Computed values

With DFT (r2SCAN), we obtain for EuZnAsF in P4/nmm a rms displacement along one axis at 298 K (Eu) of 0.097 Å, a rms displacement along one axis at 298 K (Zn) of 0.107 Å, a rms displacement along one axis at 298 K (As) of 0.094 Å and a rms displacement along one axis at 298 K (F) of 0.105 Å.